[transition-state theory on HSE06-D3(BJ)//r2SCAN+rVV10] bare GaAs(001)-c(4×4)α, reaction Si2H6(g) → SiH3* + SiH3* (dissociative adsorption; SiH3 goes to the Ga atom and SiH3 to the As atom) at the two atoms of one dimer (bare Ga and bare As), middle dimer in its block, cell area 1.28 nm² (remark: r2SCAN+rVV10 missed its lab check on barriers): log10 of the rate of crossing the barrier in s⁻¹ (from the gas at 1 Torr, per free site, 400 °C) = -2.6, log10 of the rate of crossing the barrier in s⁻¹ (from the gas at 1 Torr, per free site, 550 °C) = -1.7, log10 of the rate of crossing the barrier in s⁻¹ (from the gas at 1 Torr, per free site, 700 °C) = -1.0, log10 of the rate constant of crossing the barrier in s⁻¹ (from the adsorbed state, 400 °C) = 2.9, log10 of the rate constant of crossing the barrier in s⁻¹ (from the adsorbed state, 550 °C) = 4.7, log10 of the rate constant of crossing the barrier in s⁻¹ (from the adsorbed state, 700 °C) = 6.0
[r2SCAN+rVV10] EtOH adsorbed on InP(100)-(2×2), ending in P dimers with one H each, molecular adsorbate, areal density 0.72 nm⁻²: deformation energy of the surface = 0.04 eV, deformation energy of the adsorbate = 0.01 eV, interaction energy of the deformed adsorbate and surface = -0.63 eV, nonlocal dispersion term of the adsorption energy = -0.22 eV
[r2SCAN] zinc-blende GaP in F-43m, Si on Ga's site next to Si on Ga's site, charge 0 (remark: such values missed their lab check, which had only other elements; one k-point can split like atoms by about 0.3 eV): initial-state P 2p binding-energy shift from the perfect crystal (one atom 1.8 Å from the defect's centre) = 0.35 eV, initial-state P 2p binding-energy shift from the perfect crystal (mean over 2 atoms 2.6 Å from the defect's centre) = 0.27 eV, initial-state Ga 2p binding-energy shift from the perfect crystal (mean over 2 atoms 3.3 Å from the defect's centre) = -0.04 eV, initial-state P 2p binding-energy shift from the perfect crystal (mean over 2 atoms 3.3 Å from the defect's centre) = 0.32 eV, initial-state P 2p binding-energy shift from the perfect crystal (one atom 3.6 Å from the defect's centre) = -0.74 eV, initial-state P 2p binding-energy shift from the perfect crystal (one atom 3.9 Å from the defect's centre) = 0.04 eV
[BEEF-vdW + harmonic transition-state theory on rescaled rev-vdW-DF2 geometries and vibrations] C diffusion into the Si/Ti-terminated TiSi(210) surface, axes b < c < a, 1.0 C atoms/nm², from its most stable site up to 2.15 Å deep to that 2.15 to 4.3 Å deep (remark: not checked against measurements; a host atom moved far off its site): log10 of the rate constant in s⁻¹ (200 °C) = -6.8, log10 of the rate constant in s⁻¹ (300 °C) = -3.4, log10 of the rate constant in s⁻¹ (400 °C) = -1.0
[RPBE//rev-vdW-DF2] SiH3CH3 adsorbed on Si-terminated PtSi(011) (axes b < a < c) precovered with 3.8 CH3 per nm², 1.58 nm² cell (remark: the same calculation in rev-vdW-DF2 missed its lab check on clean surfaces): adsorption energy (negative if bound) = 0.21 eV, change in adsorption energy from the clean surface (positive if weaker) = 0.05 eV
[r2SCAN] Si dangling bond (backed by three N) with added Cl near the interface of SiO2 on Si3N4 (model 2), 2.3 Å deep in a-Si3N4, measured from interface 1 (remark: one site in one model; the site was built around H, so may be tight; a lower structure may be missing; not checked against measurements): passivation reaction energy (negative if exothermic) exchanging atoms with Cl2 molecules (Fermi level at mid-gap of amorphous Si3N4) = -3.06 eV, passivation reaction energy (negative if exothermic) from HCl, releasing 1/2 H2 (Fermi level at mid-gap of amorphous Si3N4) = -2.09 eV
[r2SCAN] amorphous Ga2O3 (a-Ga2O3), Ga atom (bonded to 5 O; 2.91 Å from the defect) at an O vacancy holding two H (charge +2; as one H on metal and a hydroxyl; the missing O was bonded to 3 Ga; nearest metals Ga at 1.9 Å, Ga at 2.3 Å, Ga at 2.5 Å, Ga at 2.7 Å and Ga at 2.9 Å) (remark: not checked against measurements; a learned potential made the glass; without the cell's charged background, about 0.2 eV higher per unit of positive charge; with the core hole its sign may differ): initial-state Ga 1s binding-energy shift (relative to its element's mean in the defect-free film) = 0.02 eV, initial-state Ga 1s binding-energy shift (relative to the same atom without the defect) = 0.14 eV
[r2SCAN] amorphous ternary oxide containing indium and zinc in a mole ratio of 1 to 5, In atom (bonded to 5 O; 3.02 Å from the defect) at an O vacancy holding one H (charge +1; as H on metal; the missing O was bonded to 4 Zn; nearest metals Zn at 1.9 Å, Zn at 2.0 Å, Zn at 2.0 Å, Zn at 2.6 Å and In at 3.0 Å) (remark: not checked against measurements; a learned potential made the glass; without the cell's charged background, about 0.2 eV higher per unit of positive charge; with the core hole its sign may differ): initial-state In 1s binding-energy shift (relative to its element's mean in the defect-free film) = 0.31 eV, initial-state In 1s binding-energy shift (relative to the same atom without the defect) = 0.01 eV
[binary-encounter-Bethe (BEB) theory on G0W0 levels//ωB97X-D3(BJ)] gaseous SiCl2(OiPr), name: dichloro(isopropoxo)silicon (remark: not checked against measurements): electron-impact ionization rate coefficient (Maxwellian electrons, kT = 2 eV) = 3.8e-16 m³/s, electron-impact ionization rate coefficient (Maxwellian electrons, kT = 3 eV) = 3.4e-15 m³/s, electron-impact ionization rate coefficient (Maxwellian electrons, kT = 5 eV) = 2.4e-14 m³/s, electron-impact ionization rate coefficient (Maxwellian electrons, kT = 10 eV) = 1.3e-13 m³/s
[r2SCAN+rVV10] B/P co-doped amorphous silica (3 B and 2 P per 14 Si, Si28B6P4O75 supercell), reaction P-O + HCl → P-Cl + H-O of one molecule with one P-O bond, attack on P in one PO4 unit, breaking a representative 1.56 Å bond to the O that bridges 1 P and 1 Si at 147° (remark: the glass is a bond-switching model; rough, as the saddle's unstable mode wasn't resolved): zero-point correction to the transition-state energy (relative to the free gas and the empty glass) = 0.09 eV
[binary-encounter-Bethe (BEB) theory on G0W0 levels//ωB97X-D3(BJ)] gaseous Mo(CO)2(N2), name: dicarbonyl(dinitrogen)molybdenum (remark: not checked against measurements): peak total electron-impact ionization cross section = 16.6 Å², electron energy at the peak of the ionization cross section = 79 eV
[LC-ωPBE-D3(BJ)/SMD//B3LYP-D4] edge-site SiH2-Si bond of a Si10 cluster model of H-terminated Si(100), oxidized in water by a CH3CO3H + HF mixture, 3 additional explicit waters, 1 M preassociated etchant, alternative (not the lowest) path, one-step oxidation (remark: this method missed its lab check): Gibbs energy barrier at 25 °C (largest rise from the reactants or any minimum reached first) = 138.8 kJ/mol